First-principles data

Task: estimate the DFT (PBEsol) result for triclinic ordered AgIn0.5Ga0.5Se0.5Te1.5 (P1, No. 1) (at 6 GPa) (remark: doubtful: this method may have relaxed the cell to another structure than the given one).
Answer: volume 25 A^3/atom